Simulation summary

| Crystal | Case | Functional | Remark | Thermochemical onset at 0 K [eV] |
|---|---|---|---|---|
| gas-phase ion-pair dissociation e⁻ + SO2I2 → SOI2⁺ (rearranged) + O⁻ + e⁻ | - | PBE0-D3(BJ)//ωB97X-D3(BJ) | not checked against measurements | 11.78 |
| electron-induced heterolytic cleavage GaCl2Br → GaCl2⁺ + Br⁻ in the gas phase | - | B2GP-PLYP-D3(BJ)//ωB97X-D3(BJ) | not checked against measurements | 8.43 |
| gas-phase ion-pair formation e⁻ + nOctSH → CH3CH2CH2CH2CH2CH2CH2CH2S⁺ (rearranged) + H⁻ + e⁻ | parent molecule: 1-octanethiol | CCSD(T)//ωB97X-D3(BJ) | not checked against measurements | 9.54 |
| gas-phase dissociative ionization e⁻ + ZnCpCl → ZnCl⁺ + Cp + 2 e⁻ | - | PBE0-D3(BJ)//ωB97X-D3(BJ) | not checked against measurements | 11.78 |
| gas-phase dissociative ionization e⁻ + MoOCl(OEt) → MoO(OEt)⁺ + Cl + 2 e⁻ | - | ωB97M-V//ωB97X-D3(BJ) | not checked against measurements | 11.88 |
| the gas-phase dissociative electron attachment e⁻ + SnHF2 → SnHF⁻ + F | - | r2SCAN-D4//ωB97X-D3(BJ) | not checked against measurements | 2.43 |
| the gas-phase dissociative electron attachment e⁻ + WF4(OH) → WF3(OH) + F⁻ | - | r2SCAN-D4//ωB97X-D3(BJ) | not checked against measurements | 1.79 |
| gas-phase dissociative electron attachment e⁻ + TaCl3(OiPr) → TaCl3⁻ + OiPr | - | ωB97M-V//ωB97X-D3(BJ) | not checked against measurements; a ground state's spin is unsure | 3.27 |
| gas-phase dissociative ionization e⁻ + Ti(NH2)2(NMe2)2 → Ti(NH2)(NMe2)2 + NH2⁺ + 2 e⁻ | - | r2SCAN-D4//ωB97X-D3(BJ) | not checked against measurements | 14.84 |
| reaction CF2=CH(g) + e⁻ → CF2C⁺(g) + H⁻(g) + e⁻ | parent molecule: 2,2-difluorovinyl radical | PBE0-D3(BJ)//ωB97X-D3(BJ) | not checked against measurements | 14.63 |
| dissociative electron attachment to gas-phase SiCl2(SH) yielding Cl⁻ and SiCl(SH) | - | CCSD(T)//ωB97X-D3(BJ) | not checked against measurements | -0.77 |
| dissociative electron attachment to gas-phase RhOI2 yielding RhOI⁻ + I | - | B2GP-PLYP-D3(BJ)//ωB97X-D3(BJ) | not checked against measurements | -0.62 |
| gas-phase dissociative electron attachment e⁻ + WO2(OMe)2 → WO(OMe)2 + O⁻ | - | ωB97M-V//ωB97X-D3(BJ) | not checked against measurements | 5.29 |
| gas-phase dissociative electron attachment e⁻ + C3F8 → n-C3F7 + F⁻ | parent molecule: octafluoropropane | ωB97M-V//ωB97X-D3(BJ) | not checked against measurements | 1.99 |
| gas-phase dissociative electron attachment e⁻ + MgEt2 → MgEt + C2H5⁻ | - | PBE0-D3(BJ)//ωB97X-D3(BJ) | not checked against measurements | 2.54 |
| reaction CF3COF(g) + e⁻ → CF3(g) + FCO⁺(g) + 2e⁻ | parent molecule: trifluoroacetyl fluoride | PBE0-D3(BJ)//ωB97X-D3(BJ) | - | 13.14 |